Computed values

aqueous conversion of [TiO(SO4)(H2O)4] (distorted octahedral, singlet, ligand bound by 1 sulfuryl O) to [Ti(SO4)(OH)2(H2O)2] (octahedral, singlet, ligand bound by 2 sulfuryl O), balanced by liquid water; ligand, in any protonation state: sulfate | r²SCAN-D4/SMD//B3LYP-D4 with no outer waters (remark: not checked against measurements) | standard Gibbs energy difference (products − reactants) at 25 °C: -10.5 kJ/mol
the aqueous conversion of [Hf(NO3)(OH)(H2O)5]²⁺ (dodecahedral, singlet, ligand bound by 2 O) to [Hf(NO3)(OH)(H2O)4]²⁺ (pentagonal bipyramidal, singlet, ligand bound by 2 O), balanced by liquid water; ligand, in any protonation state: nitrate | ωB97M-V/SMD//B3LYP-D4 with no outer waters (remark: not checked against measurements) | standard Gibbs energy difference (products − reactants) at 25 °C: -3.8 kJ/mol
aqueous conversion of [Sc(H3SiO4)(H2O)5]²⁺ (octahedral, singlet, ligand bound by 1 O, protonated at O ×3) to [Sc(H3SiO4)(H2O)6]²⁺ (capped octahedral, singlet, ligand bound by 1 O, protonated at O ×3), balanced by liquid water; ligand, in any protonation state: silicate | ωB97M-V/SMD//B3LYP-D4 with 12 explicit outer waters and a learned potential's vibrations (remark: not checked against measurements; unsure by about 10 kJ/mol) | standard Gibbs energy difference (products − reactants) at 25 °C: 13.0 kJ/mol
aqueous conversion of [In(S2O3)(H2O)5]⁺ (octahedral, singlet, ligand bound by 1 S) to [In(S2O3)(H2O)6]⁺ (pentagonal bipyramidal, singlet, ligand bound by 1 S), balanced by liquid water; ligand, in any protonation state: thiosulfate | r²SCAN-D4/SMD//B3LYP-D4 with no outer waters (remark: not checked against measurements) | standard Gibbs energy difference (products − reactants) at 25 °C: 19.7 kJ/mol
aqueous conversion of [Ta(C7H3NO4)(OH)3(H2O)] (pentagonal bipyramidal, singlet, ligand bound by 2 carboxyl O and 1 ring N) to [TaO(C7H3NO4)(OH)(H2O)] (octahedral, singlet, ligand bound by 2 carboxyl O and 1 ring N), balanced by liquid water; ligand, in any protonation state: dipicolinate | r²SCAN-D4/SMD//B3LYP-D4 with no outer waters (remark: not checked against measurements) | standard Gibbs energy difference (products − reactants) at 25 °C: 27.4 kJ/mol
aqueous conversion of [WO2(C3H2O4)(OH)(H2O)]⁻ (distorted octahedral, singlet, ligand bound by 2 carboxyl O) to [WO2(C3H3O4)(OH)2(H2O)]⁻ (octahedral, singlet, ligand bound by 1 carboxyl O, protonated at carboxyl O), balanced by liquid water; ligand, in any protonation state: malonate | LC-ωPBE-D3(BJ)/SMD//B3LYP-D4 with no outer waters (remark: not checked against measurements) | standard Gibbs energy difference (products − reactants) at 25 °C: 16.5 kJ/mol
aqueous conversion of [TaF4(OH)2]⁻ (octahedral, singlet) to [TaOF4(H2O)]⁻ (octahedral, singlet), balanced by liquid water | PBE0-D3(BJ)/SMD//B3LYP-D4 with no outer waters (remark: not checked against measurements) | standard Gibbs energy difference (products − reactants) at 25 °C: 9.6 kJ/mol
the aqueous conversion of [B(C2O4)(OH)(H2O)] (tetrahedral, singlet, ligand bound by 2 carboxyl O) to [B(C2HO4)(OH)2] (trigonal planar, singlet, ligand bound by 1 carboxyl O, protonated at carboxyl O), balanced by liquid water; ligand, in any protonation state: oxalate | PBE0-D3(BJ)/SMD//B3LYP-D4 with no outer waters (remark: not checked against measurements) | standard Gibbs energy difference (products − reactants) at 25 °C: 13.3 kJ/mol
the aqueous conversion of [Co(C3H4N2)(OH)(H2O)4]⁺ (octahedral, quartet, ligand bound by 1 ring N, protonated at ring N) to [Co(C3H4N2)(OH)(H2O)3]⁺ (trigonal bipyramidal, quartet, ligand bound by 1 ring N, protonated at ring N), balanced by liquid water; ligand, in any protonation state: imidazole | LC-ωPBE-D3(BJ)/SMD//B3LYP-D4 with no outer waters (remark: not checked against measurements) | standard Gibbs energy difference (products − reactants) at 25 °C: -3.1 kJ/mol
the aqueous conversion of [Ga(C4H3O6)(H2O)3] (octahedral, singlet, ligand bound by 1 alcohol O and 2 carboxyl O, protonated at alcohol O) to [Ga(C4H4O6)(OH)(H2O)2] (octahedral, singlet, ligand bound by 1 alcohol OH and 2 carboxyl O, protonated at alcohol O and coordinated alcohol O), balanced by liquid water; ligand, in any protonation state: L-tartrate | r²SCAN-D4/SMD//B3LYP-D4 with no outer waters (remark: not checked against measurements) | standard Gibbs energy difference (products − reactants) at 25 °C: 9.1 kJ/mol
the aqueous conversion of [Ti(C5H7O2)(OH)3(H2O)] (distorted octahedral, singlet, ligand bound by 2 carbonyl O) to [TiO(C5H7O2)(OH)(H2O)] (square pyramidal, singlet, ligand bound by 2 carbonyl O), balanced by liquid water; ligand, in any protonation state: acetylacetonate | ωB97M-V/SMD//B3LYP-D4 with no outer waters (remark: not checked against measurements) | standard Gibbs energy difference (products − reactants) at 25 °C: 10.2 kJ/mol
aqueous conversion of [Fe(NH3)3(OH)(H2O)2]²⁺ (octahedral, sextet) to [Fe(NH3)3(OH)(H2O)]²⁺ (trigonal bipyramidal, sextet), balanced by liquid water | r²SCAN-D4/SMD//B3LYP-D4 with no outer waters (remark: not checked against measurements) | standard Gibbs energy difference (products − reactants) at 25 °C: 15.3 kJ/mol
aqueous conversion of [Zn(C2H4NO2)(OH)(H2O)3] (octahedral, singlet, ligand bound by 1 amine N and 1 carboxyl O) to [Zn(C2H4NO2)(OH)(H2O)2] (trigonal bipyramidal, singlet, ligand bound by 1 amine N and 1 carboxyl O), balanced by liquid water; ligand, in any protonation state: glycinate | PBE0-D3(BJ)/SMD//B3LYP-D4 with no outer waters (remark: not checked against measurements) | standard Gibbs energy difference (products − reactants) at 25 °C: -14.4 kJ/mol
aqueous conversion of [In(C6H6O7)(H2O)4]⁺ (pentagonal bipyramidal, singlet, ligand bound by 1 alcohol OH and 2 carboxyl O, protonated at carboxyl O and coordinated alcohol O) to [In(C6H6O7)(H2O)3]⁺ (octahedral, singlet, ligand bound by 1 alcohol OH and 2 carboxyl O, protonated at carboxyl O and coordinated alcohol O), balanced by liquid water; ligand, in any protonation state: citrate | PBE0-D3(BJ)/SMD//B3LYP-D4 with no outer waters (remark: not checked against measurements) | standard Gibbs energy difference (products − reactants) at 25 °C: -15.3 kJ/mol
aqueous conversion of [Cu(C2O4)2(H2O)]²⁻ (square pyramidal, doublet, ligand bound by 4 carboxyl O) to [Cu(C2O4)2]²⁻ (square planar, doublet, ligand bound by 4 carboxyl O), balanced by liquid water; ligand, in any protonation state: oxalate | r²SCAN-D4/SMD//B3LYP-D4 with no outer waters (remark: not checked against measurements) | standard Gibbs energy difference (products − reactants) at 25 °C: 0.2 kJ/mol
aqueous conversion of [Ce(C2H3O2)(H2O)7]²⁺ (tricapped trigonal prismatic, doublet, ligand bound by 2 carboxyl O) to [Ce(C2H3O2)(H2O)7]²⁺ (dodecahedral, doublet, ligand bound by 1 carboxyl O), ligand, in any protonation state: acetate | ωB97M-V/SMD//B3LYP-D4 with no outer waters (remark: not checked against measurements) | standard Gibbs energy difference (products − reactants) at 25 °C: 3.1 kJ/mol